adsorbate-free Ir(111) surface, ordered monolayer of the alcohol C4H10O (R-OH → RO* + ½ H2, R = butyl), 3.93 molecules per nm², 1 per cell
functional: r2SCAN+rVV10 on rev-vdW-DF2 geometries
remark: not checked against measurements
work function of the uncoated surface: 5.64 eV